Calculated properties

Task: estimate the r2SCAN meta-GGA result for Nb9AsO25 (P4/n).
Answer: V/N 13.5 Å³/atom